Simulation summary

formula  space group  system  functional  remark  result
RuAgO4  I-4  -  DFT (PBEsol)  doubtful  volume per atom 16.9 Å3/atom
TiAuIn  F-43m, cubic  (001) plane strained biaxially by +3%, remaining dimensions unchanged  PET-OMAD-S+D3(BJ) (machine-learned potential)  -  energy relative to the unstrained structure 29.29 meV atom⁻¹; ⟨σ∥⟩ (tension positive) 7.152 GPa
CsRb2KS2  P-4m2  +1.2% uniaxial strain along [100]  DFT (r2SCAN)  -  calculated lowest direct band-gap energy E_dir 2.404 eV
Sc3InN4  I4/mmm, tetragonal  -  vdW-DF-C09  -  calculated energy gap 0.62 eV
zirconium disulfide  P63mc, hexagonal  -  PET-OMat-S+D3(BJ) (machine-learned potential)  -  frequency of the lowest Γ-point optical mode (negative values denote imaginary frequencies) 29.68 cm⁻¹
ZrRu4Ga3  P4/mmm  -  r2SCAN+rVV10  -  volume per atom 14.3 Å3/atom
SnPbS4  I422, tetragonal  -  DFT (r2SCAN)  -  density of states within about 0.4 eV of the Fermi energy 0.029 states/eV per atom; formation energy referenced to the I4/mcm phases of PbS2 and SnS2 2.125 meV atom⁻¹
Zr3CN  R32  -  DFT (PBEsol)  -  formation energy per atom -1.14 eV/atom
SnHf2S2Se4  C2, monoclinic  -  optB88-vdW  -  volume per atom 25.7 Å3/atom
Li2AgIn  F-43m, cubic  -  AM05  -  calculated energy gap 0.00 eV
HgBe4STe4  R3m, rhombohedral  -  DFT (r2SCAN)  -  reciprocal of the direction-averaged inverse hole effective mass 0.363 m₀
Hg3ZnSe4  I-42m, tetragonal  -  DFT-LDA  -  elastic stiffness constant C44 26.44 GPa; Poisson's ratio (Voigt–Reuss–Hill average) 0.364; longitudinal wave velocity of the polycrystalline aggregate 3.302 km/s; polycrystalline shear wave velocity 1.526 km/s; Debye temperature from elastic constants 171.9 K
MgCdZn2S4  Cm, monoclinic  +0.8% biaxial strain parallel to (001)  hybrid DFT (HSE06)  -  calculated lowest direct band-gap energy E_dir 3.062 eV
germanium ditelluride  Pbcn, orthorhombic  -  DFT (PBEsol)  -  frequency of the lowest Γ-point optical mode (negative values denote imaginary frequencies) 16.53 cm⁻¹
Mo2RhCo  Pmmm, orthorhombic  +3.6% [001] uniaxial strain  DFT (PBEsol)  -  density of states within about 0.2 eV of the Fermi energy 0.698 states/eV per atom; avg. Fermi velocity vF 4.257 10⁵ m/s; energy relative to the unstrained structure 22.62 meV atom⁻¹; σ (uniaxial, tension positive) 13.89 GPa
In3Ga3P5Bi  Cm, monoclinic  -  DFT (r2SCAN)  -  average distance between Ga and its 4 nearest neighbours 2.472 Å